## atomic H on Cl-precovered Mo(321) (7.2 Cl/nm²), 1.11 nm² surface supercell
rev-vdW-DF2 results
shortest bond from adsorbate H to surface Mo: 1.91 Å